First-principles data

[HISS] MgO [Fm-3m], S on O's site, net spin 0 μB at charge +4 and 1 μB at charge +3 (remark: a lower electronic state was found; one charge is never the lowest (negative U); an unsure charge correction; one vibration describes it poorly; such values missed their lab check): Huang–Rhys factor on the q = +4 potential energy surface, starting from the q = +3 structure = 86, 1D effective phonon energy ħΩ, charge +4, +4/+3 CCD = 42 meV, Huang–Rhys factor on the q = +3 potential energy surface, starting from the q = +4 structure = 110, 1D effective phonon energy ħΩ, charge +3, +4/+3 CCD = 26 meV, free-to-bound emission linewidth at 0 K (electron capture in charge state +4) = 0.65 eV
[HSE06] monoclinic HfO2 [P21/c], Cd on Hf's site, net spin 0 μB at charge 0 and 1 μB at charge -1 (remark: a lower electronic state was found; one charge is never the lowest (negative U); one vibration describes it poorly; such values missed their lab check): Huang–Rhys factor on the q = 0 potential energy surface, starting from the q = -1 structure = 29, 1D effective phonon energy ħΩ, charge 0, 0/-1 CCD = 78 meV, 1D effective phonon energy ħΩ, charge -1, 0/-1 CCD = 27 meV
[HISS] quartz (SiO₂) [P3₂21], Pb(Si), total magnetic moment 1 μB for q = -1 and 0 μB for q = -2 (remark: one vibration describes it poorly; such values missed their lab check): Huang–Rhys factor on the q = -1 potential energy surface, starting from the q = -2 structure = 100, 1D effective phonon energy ħΩ, charge -1, -1/-2 CCD = 18 meV, Huang–Rhys factor on the q = -2 potential energy surface, starting from the q = -1 structure = 48, 1D effective phonon energy ħΩ, charge -2, -1/-2 CCD = 35 meV, spectral width of the emission at T = 0 K (h⁺ capture, initial q = -2) = 0.53 eV
[DD-r2SCAN] alpha-Al₂O₃, Coᵢ, total magnetic moment 1 μB for q = 0 and 0 μB for q = -1 (remark: one charge is never the lowest (negative U); a lower electronic state was found; one vibration describes it poorly; such values missed their lab check): Huang–Rhys factor on the q = 0 potential energy surface, starting from the q = -1 structure = 50, 1D effective phonon energy ħΩ, charge 0, 0/-1 CCD = 37 meV, Huang–Rhys factor on the q = -1 potential energy surface, starting from the q = 0 structure = 61, 1D effective phonon energy ħΩ, charge -1, 0/-1 CCD = 38 meV, spectral width of the emission at T = 0 K (h⁺ capture, initial q = -1) = 0.54 eV
[DD-r2SCAN] monoclinic ZrO2 [P21/c], Ru on Zr's site, net spin 0 μB at charge -2 and 1 μB at charge -3 (remark: a lower electronic state was found; one charge is never the lowest (negative U); one vibration describes it poorly; from an extrapolated curve; such values missed their lab check): Huang–Rhys factor on the q = -3 potential energy surface, starting from the q = -2 structure = 80
[HISS] InGaZnO₄ [P2/m], Hf(In)-Vac(O) pair, ordered cation sublattice, sites In(6 O, d̄ = 2.19 Å) and O(3 In + 1 Zn, d̄ = 2.12 Å), M = 1 μB at q = +2 and 0 μB at q = +1, metastable state for q = +2 (remark: one charge is never the lowest (negative U); the pair isn't bound at some charges; one vibration describes it poorly; such values missed their lab check): Huang–Rhys factor on the q = +2 potential energy surface, starting from the q = +1 structure = 65, 1D effective phonon energy ħΩ, charge +2, +2/+1 CCD = 19 meV, Huang–Rhys factor on the q = +1 potential energy surface, starting from the q = +2 structure = 49, 1D effective phonon energy ħΩ, charge +1, +2/+1 CCD = 19 meV, spectral width of the emission at T = 0 K (h⁺ capture, initial q = +1) = 0.45 eV
[DD-r2SCAN] 4H-SiC [P63mc], interstitial Ag, net spin 0 μB at charge +1 and 1 μB at charge 0 (remark: one charge is never the lowest (negative U); one vibration describes it poorly; from an extrapolated curve; such values missed their lab check): Huang–Rhys factor on the q = 0 potential energy surface, starting from the q = +1 structure = 67
[HSE06] diamond cubic Si, Beᵢ, total magnetic moment 0 μB for q = +2 and 1 μB for q = +1 (remark: one vibration describes it poorly; such values missed their lab check): Huang–Rhys factor on the q = +2 potential energy surface, starting from the q = +1 structure = 4.6, 1D effective phonon energy ħΩ, charge +2, +2/+1 CCD = 27 meV, Huang–Rhys factor on the q = +1 potential energy surface, starting from the q = +2 structure = 1.6, 1D effective phonon energy ħΩ, charge +1, +2/+1 CCD = 20 meV, spectral width of the emission at T = 0 K (h⁺ capture, initial q = +1) = 0.02 eV
[DD-r2SCAN] wurtzite GaN [P63mc], Ge on N's site, net spin 2 μB at charge +3 and 3 μB at charge +2 (remark: one charge is never the lowest (negative U); the same atoms are lower as another defect; the spin is unsure; one vibration describes it poorly; such values missed their lab check): Huang–Rhys factor on the q = +3 potential energy surface, starting from the q = +2 structure = 21, 1D effective phonon energy ħΩ, charge +3, +3/+2 CCD = 31 meV, Huang–Rhys factor on the q = +2 potential energy surface, starting from the q = +3 structure = 79, 1D effective phonon energy ħΩ, charge +2, +3/+2 CCD = 31 meV, free-to-bound emission linewidth at 0 K (electron capture in charge state +3) = 0.37 eV
[DD-r2SCAN] diamond-cubic Ge [Fd3̄m], S(Ge), total magnetic moment 1 μB for q = +1 and 0 μB for q = 0 (remark: it has rearranged away from the named sites; one vibration describes it poorly; from an extrapolated curve; such values missed their lab check): Huang–Rhys factor on the q = +1 potential energy surface, starting from the q = 0 structure = 37
[HISS] β-Si3N4 [P63/m], interstitial C, net spin 1 μB at charge +1 and 2 μB at charge 0, in a metastable form at charge +1 (remark: one vibration describes it poorly; from an extrapolated curve; such values missed their lab check): Huang–Rhys factor on the q = +1 potential energy surface, starting from the q = 0 structure = 21
[HSE06] zincblende GaAs, Si(Ga)-Vac(As) pair, total magnetic moment 0 μB for q = 0 and 1 μB for q = -1 (remark: the same atoms are lower as another defect; one vibration describes it poorly; such values missed their lab check): Huang–Rhys factor on the q = 0 potential energy surface, starting from the q = -1 structure = 31, 1D effective phonon energy ħΩ, charge 0, 0/-1 CCD = 11 meV, Huang–Rhys factor on the q = -1 potential energy surface, starting from the q = 0 structure = 43, 1D effective phonon energy ħΩ, charge -1, 0/-1 CCD = 12 meV, spectral width of the emission at T = 0 K (h⁺ capture, initial q = -1) = 0.11 eV
[r2SCAN] zincblende SiGe, Sb(Si)-Vac(Ge) pair, chemically ordered alloy, total spin moment of 1 μ_B in the 0 charge state and 0 μ_B in the -1 charge state (remark: the same atoms are lower as another defect; may be a broken-symmetry spin state; it has rearranged away from the named sites; a lower electronic state was found; one vibration describes it poorly; from an extrapolated curve; such values missed their lab check): Huang–Rhys factor on the q = 0 potential energy surface, starting from the q = -1 structure = 26
[HISS] zincblende GaP [F4̄3m], O(P)-Zn(Ga) pair, total magnetic moment 1 μB for q = -1 and 0 μB for q = -2 (remark: one charge is never the lowest (negative U); the pair isn't bound at some charges; one vibration describes it poorly; such values missed their lab check): Huang–Rhys factor on the q = -1 potential energy surface, starting from the q = -2 structure = 79, 1D effective phonon energy ħΩ, charge -1, -1/-2 CCD = 18 meV, Huang–Rhys factor on the q = -2 potential energy surface, starting from the q = -1 structure = 23, 1D effective phonon energy ħΩ, charge -2, -1/-2 CCD = 21 meV, spectral width of the emission at T = 0 K (h⁺ capture, initial q = -2) = 0.22 eV
[HSE06] wurtzite AlN [P63mc], N on Al's site, net spin 1 μB at charge -3 and 0 μB at charge -4, in a metastable form at charge -3 (remark: an unsure charge correction; one vibration describes it poorly; such values missed their lab check): Huang–Rhys factor on the q = -3 potential energy surface, starting from the q = -4 structure = 32, 1D effective phonon energy ħΩ, charge -3, -3/-4 CCD = 46 meV, Huang–Rhys factor on the q = -4 potential energy surface, starting from the q = -3 structure = 22, 1D effective phonon energy ħΩ, charge -4, -3/-4 CCD = 50 meV, spectral width of the emission at T = 0 K (h⁺ capture, initial q = -4) = 0.44 eV
[HISS] HfZrO₄ [Pc], Pt(Hf), total spin moment of 1 μB in the -1 charge state and 0 μB in the -2 charge state, with a metastable structure in the -2 charge state (remark: one vibration describes it poorly; such values missed their lab check): Huang–Rhys factor on the q = -1 potential energy surface, starting from the q = -2 structure = 44, 1D effective phonon energy ħΩ, charge -1, -1/-2 CCD = 31 meV, Huang–Rhys factor on the q = -2 potential energy surface, starting from the q = -1 structure = 46, 1D effective phonon energy ħΩ, charge -2, -1/-2 CCD = 30 meV, free-to-bound emission linewidth at 0 K (electron capture in charge state -1) = 0.54 eV
[HISS] bixbyite In2O3 [Ia-3], vacancy of O next to interstitial H, net spin 1 μB at charge +2 and 0 μB at charge +1, in a metastable form at charge +2 (remark: one charge is never the lowest (negative U); the pair isn't bound at some charges; one vibration describes it poorly; such values missed their lab check): Huang–Rhys factor on the q = +2 potential energy surface, starting from the q = +1 structure = 27, 1D effective phonon energy ħΩ, charge +2, +2/+1 CCD = 98 meV, 1D effective phonon energy ħΩ, charge +1, +2/+1 CCD = 55 meV
[r2SCAN] beta-Ga₂O₃, C(O), oxygen site having 3 gallium neighbours, mean distance 1.87 Å, excess of spin-up over spin-down worth 0 μB at charge 0 and 1 μB at charge -1 (remark: one vibration describes it poorly; from an extrapolated curve; such values missed their lab check): Huang–Rhys factor on the q = -1 potential energy surface, starting from the q = 0 structure = 62